Calculated properties

1. PtCu2Au (Cmmm), 197Au Mössbauer spectrum: DFT-r2SCAN Au quadrupole splitting 1.35 mm/s, principal EFG component V_zz at the Au site 11.0 ×10²¹ V/m², EFG asymmetry parameter η at the Au site 0.98
2. K6Co3Cl14 (P1): r2SCAN+U+rVV10 n-type DOS effective mass 8.0 m0, 300 K effective density of conduction-band states N_C 5.7e+20 cm⁻³, energy separation to the next conduction band of the same spin 0.35 eV, energy separation to the opposite-spin conduction band minimum 3.27 eV, hole effective mass m_h* 14 m0, hole DOS effective mass 9.3 m0